{"formula": "a-In–Ga–Zn–O with cation ratio In:Ga:Zn = 3:1:1", "case": "In atom (bonded to 4 O; 3.18 Å from the defect) at interstitial H (charge +1; as a hydroxyl; nearest metals In at 2.6 Å, Ga at 2.7 Å, In at 2.7 Å, In at 2.9 Å and In at 3.0 Å)", "xc": "HSE06 on r2SCAN geometries", "remark": "such values missed their lab check, which had only other elements; a learned potential made the glass; the sign means little, as η is near 1", "QCC C_Q for In-115 [MHz]": -313}
{"formula": "non-crystalline In-Zn oxide of metal composition In:Zn = 2:1", "case": "In atom (neighbours O at 2.06, 2.07, 2.13, 2.17 and 2.30 Å; nearest metal In at 3.19 Å; 2.55 Å from the defect) at interstitial H (charge +1; as a hydroxyl; nearest metals In at 2.6 Å, In at 2.6 Å, In at 2.9 Å, In at 3.4 Å and In at 3.5 Å)", "xc": "LAK on r2SCAN geometries", "remark": "such values missed their lab check, which had only other elements; a learned potential made the glass", "QCC C_Q for In-115 [MHz]": 282, "quadrupolar asymmetry": 0.66}
{"formula": "a-In–Ga–Zn–O with cation ratio In:Ga:Zn = 4:1:1", "case": "In atom (bonded to 6 O; to 5 O without the defect; 2.50 Å from the defect) at interstitial H (charge +1; as a hydroxyl; nearest metals In at 2.5 Å, In at 2.6 Å, In at 2.6 Å, In at 2.7 Å and Ga at 2.8 Å)", "xc": "r²SCAN", "remark": "such values missed their lab check, which had only other elements; a learned potential made the glass", "QCC C_Q for In-115 [MHz]": -317, "quadrupolar asymmetry": 0.28}
{"formula": "amorphous In-Zn oxide (In:Zn = 1:1)", "case": "In atom (with a share of the trapped electrons; neighbours O at 2.13, 2.14, 2.19 and 2.33 Å; nearest metal In at 2.92 Å; 2.01 Å from the defect) at an O vacancy (charge 0; the missing O was bonded to 4 In; nearest metals In at 1.4 Å, In at 2.0 Å, In at 2.4 Å, In at 2.5 Å and Zn at 3.3 Å)", "xc": "HSE06 on r2SCAN geometries", "remark": "such values missed their lab check, which had only other elements; a learned potential made the glass", "QCC C_Q for In-115 [MHz]": -211, "quadrupolar asymmetry": 0.64}
{"formula": "amorphous In-Zn oxide (In:Zn = 5:1)", "case": "In atom (bonded to 6 O; 3.82 Å from the defect) at an O vacancy holding one H (charge +1; as H on metal; the missing O was bonded to 3 In; nearest metals In at 2.1 Å, In at 2.3 Å, In at 2.4 Å, Zn at 3.1 Å and In at 3.8 Å)", "xc": "LAK on r2SCAN geometries", "remark": "such values missed their lab check, which had only other elements; a learned potential made the glass", "QCC C_Q for In-115 [MHz]": 117}
{"formula": "amorphous In-Ga-Zn oxide (In:Ga:Zn = 2:3:1)", "case": "In atom (bonded to 5 O; to 4 O without the defect; 2.84 Å from the defect) at interstitial H (charge +1; as a hydroxyl; nearest metals Ga at 2.5 Å, In at 2.6 Å, In at 2.8 Å, In at 2.8 Å and In at 3.1 Å)", "xc": "LAK on r2SCAN geometries", "remark": "such values missed their lab check, which had only other elements; a learned potential made the glass; the sign means little, as η is near 1", "QCC C_Q for In-115 [MHz]": -246}
{"formula": "non-crystalline In-Ga oxide of metal composition In:Ga = 3:1", "case": "In atom (bonded to 5 O at 2.08 to 2.17 Å), no defects, quench #6", "xc": "HSE06 on r2SCAN geometries", "remark": "such values missed their lab check, which had only other elements; a learned potential made the glass", "QCC C_Q for In-115 [MHz]": 263}
{"formula": "non-crystalline In-Zn oxide of metal composition In:Zn = 1:3", "case": "In atom (bonded to 6 O at 2.09 to 2.47 Å), no defects, quench #7", "xc": "r²SCAN", "remark": "such values missed their lab check, which had only other elements; a learned potential made the glass; the sign means little, as η is near 1", "QCC C_Q for In-115 [MHz]": -203, "quadrupolar asymmetry": 0.95}
{"formula": "non-crystalline In-Ga oxide of metal composition In:Ga = 2:1", "case": "In atom (bonded to 6 O; 3.30 Å from the defect) at interstitial H (charge -1; as a hydroxyl; nearest metals Ga at 2.5 Å, In at 2.5 Å, In at 2.9 Å, In at 2.9 Å and Ga at 2.9 Å)", "xc": "LAK on r2SCAN geometries", "remark": "such values missed their lab check, which had only other elements; a learned potential made the glass; metals trap two of the electrons, and in HSE06 such forms are almost never as stable as charge +1; includes a lasting rearrangement of the glass", "QCC C_Q for In-115 [MHz]": -325}
{"formula": "a-In–Ga–Zn–O with cation ratio In:Ga:Zn = 10:1:1", "case": "In atom (bonded to 5 O at 2.10 to 2.29 Å), no defects, quench #7", "xc": "HSE06 on r2SCAN geometries", "remark": "such values missed their lab check, which had only other elements; a learned potential made the glass", "QCC C_Q for In-115 [MHz]": 176}
{"formula": "non-crystalline In-Ga oxide of metal composition In:Ga = 1:1", "case": "In atom (bonded to 6 O at 2.10 to 2.37 Å), no defects, quench #6", "xc": "r²SCAN", "remark": "such values missed their lab check, which had only other elements; a learned potential made the glass", "QCC C_Q for In-115 [MHz]": -189, "quadrupolar asymmetry": 0.35}
{"formula": "amorphous In2O3", "case": "In atom (bonded to 5 O; 2.92 Å from the defect) at an O vacancy with one H 3.8 Å away (charge -1; as H on metal; the missing O was bonded to 3 In; the metals nearest to the vacant site are In at 1.8 Å, In at 1.9 Å, In at 2.2 Å, In at 3.5 Å and In at 3.5 Å)", "xc": "r²SCAN", "remark": "such values missed their lab check, which had only other elements; a learned potential made the glass; it may ionize in a larger cell; metals trap two of the electrons, and in HSE06 such forms are almost never as stable as charge +1", "QCC C_Q for In-115 [MHz]": -241, "quadrupolar asymmetry": 0.49}